PET-MAD-S 1.6+D3(BJ) (machine-learned potential) predicts that RbNaMg2P2 (space group P4mm) has a volume of 24.3 Å³/atom.

HSE12+SOC predicts that TiNbCAs (space group P63mc) has a volume of 13.5 Å³/atom.

HSE03 gives CSi6Sn3 (space group Imm2, no. 44) (under 4 GPa) a volume of 20.8 Å³/atom.

HSE12 gives RuPtP (space group F-43m) a volume of 14.1 Å³/atom.